Computed values

SiH2SiH2 fragmentation from the adsorbed state to give 2 SiH2* on Si-terminated, (210)-oriented TiSi (cell edges b < c < a) | RPBE//rev-vdW-DF2 (remark: the saddle has no imaginary mode on a rigid slab) | activation energy from the adsorbed reactant 0.87 eV
anatase titanium(IV) oxide in I4_1/amd, tetragonal, cerium atom occupying a titanium lattice site | r2SCAN | distance between Ce and its nearest neighbor O in the +3 charge state 2.05 Å | off-center displacement of Ce (charge state +3) 0.15 Å | distance between Ce and its nearest neighbor O in the +2 charge state 2.08 Å | off-center displacement of Ce (charge state +2) 0.15 Å
clean (111) surface of platinum, MoCl5 adsorbed on a full inhibitor layer of aniline (bound by aniline → aniline*; 1.8 per nm²), less one molecule per cell,, slab cell with a surface area of 1.67 nm² | transition-state theory on optB88-vdW//r2SCAN+rVV10 (remark: not checked against measurements; with estimated vibrations) | Arrhenius desorption activation energy of the intact molecule at 400 °C 2.95 eV | log10 of the rate constant for non-dissociative desorption in s⁻¹ at 250 °C -10.3 | log10 of the rate constant for non-dissociative desorption in s⁻¹ at 400 °C -3.9 | log10 of the rate constant for non-dissociative desorption in s⁻¹ at 550 °C 0.1
an extra Rh atom in amorphous TiSi, relaxed from the largest voids, mean over sites | RPBE on r2SCAN geometries (remark: not checked against measurements; a learned potential made the glass) | solution energy referenced to bulk Rh -1.34 eV
bcc Nb(110)/fcc Cu(111) interface, bottom-to-top order, 10:14 surface-cell match, maximum strain 1.6%, 9° twist between close-packed rows of successive crystals | PBEsol (remark: the same calculation in r2SCAN missed its lab check; an idealized interface) | W_a for Cu over Nb 3.45 J/m²
Sc-doped polar orthorhombic HfO2 (Pca2₁) with Sc on 6.25% of cation sites and charge-compensating vacancies on 1.56% of O sites, (001)-oriented film at -3% biaxial strain, single Hf30Sc2O63 special quasirandom structure | PBEsol (remark: not checked against measurements) | mean static dielectric constant at fixed strain 20.3 | static dielectric constant normal to the film at fixed strain 21.9 | one third of the trace of the optical dielectric tensor 5.13 | static dielectric constant along the long a axis at fixed strain 17.9 | constant-strain static dielectric constant, b-axis component 21.0 | static k value along the polar c axis at fixed strain 21.9
bare W(100), recoil ejection of W from the surface, kick along the outward normal to the W atom, which has 9 W-W bonds to the surface and is outermost, 0.80 nm² cell at 0 K, one trajectory after a recoil of 8.911 eV | r2SCAN molecular dynamics | E_kin,⊥ of the W atom at 192.06 fs 0.99 eV | E_kin,⊥ of the W atom at 246.06 fs 0.68 eV
CsHg in P-1, triclinic, r2SCAN-relaxed structure, a < b < c | PBEsol + Boltzmann transport with a constant relaxation time (remark: the same calculation in r2SCAN missed its lab check on Hall coefficients for a constant mean free path; the mean Hall coefficient's sign depends on the scattering that is assumed) | ordinary R_H at 295 K (low-field limit, directional average, negative if electron-like) -1.50 ×10⁻¹⁰ m³/C
hydrogen-occupied oxygen vacancy (one H) in a-In-Ga-Zn-O, metal atomic ratio In:Ga:Zn = 2:3:1, average of 5 sites, each surrounded by 1 In + 2 Ga | HSE06 (remark: a learned potential made the glass; not checked against measurements; in r2SCAN it would probably ionise first at some sites) | lowest saddle-point energy relative to the initial site for one H hop between metals, q = +1 1.39 eV
gaseous RuCl3(NH2)⁻, quartet, anion of: amidotrichlororuthenium | ωB97M-V//ωB97X-D3(BJ) (remark: a ground state's spin is unsure) | change in electronic energy from quartet to doublet 0.06 eV
Si0.5Ge0.5(100)-(2×1), with one H on each dimer atom, band of the bend of GeH bonded to three Si (2 modes per cell), 1.2 nm² cell | r2SCAN+rVV10 (remark: one random arrangement of the alloy) | intensity-weighted band centre (harmonic) 571 cm-1 | harmonic frequency with H replaced by D 408 cm-1
Al(N(CH3)2)Cl2/Al3Sc(111) (Al/Sc-terminated) | rev-vdW-DF2 | ΔZPE_ads 0.02 eV | work function shift on adsorption at 1 adsorbate per 1.16 nm² 0.07 eV | highest harmonic wavenumber of the adsorbate 3020 cm-1
amorphous Al2O3 surface with an F coverage of 7.2 nm⁻², ligand transfer F* + HCl → Cl* + HF, which hands Cl to a top Al atom (originally bonded to 2 O and 2 F), A = 1.11 nm² per surface cell | r2SCAN+rVV10 (remark: one patch of a glass that a learned potential made; the surface is metastable, as it has a lower form) | Bader charge of the reacting Al atom at the transition state 2.60 e | Bader charge of the reacting F atom at the transition state -0.79 e | Bader charge of the reacting H atom at the transition state 0.58 e | Bader charge of the reacting Cl atom at the transition state -0.64 e
methylated a-SiO2 (SiOCH model) with 2.8 Si-CH3 and 1.4 OH per nm², reaction O-H* + MoO2Cl2 → O-MoO2Cl* + HCl at a full inhibitor layer of butylphosphonic acid (bound by BuPO3H2 + OH* → PC4H10O3* + H2O; 0.7 per nm²), slab cell with a surface area of 1.45 nm² | ωB97M-V//r2SCAN+rVV10 (remark: not checked against measurements; one patch of a glass that a learned potential made; the slab may have a lower form) | E(adsorbed products) − E(separated reactants) 0.21 eV
L12 Al3Lu in Pm-3m | PBEsol + Boltzmann transport with electron-phonon scattering (remark: the same calculation in r2SCAN missed its lab check on Hall coefficients for a constant mean free path) | low-field Hall coefficient R_0 at T = 295 K -2.24 ×10⁻¹⁰ m³/C | phonon-limited μ_H(295 K) 30 cm²/Vs
Hf-doped layered hexagonal AlN with charge-compensating cation vacancies (Hf on 6.25%, vacancies on 2.08% of cation sites), layers held flat, zero stress, one Al44Hf3N48 special quasirandom structure (SQS) | PBEsol (remark: not checked against measurements) | unit-cell edge length a 3.327 Å | c 4.205 Å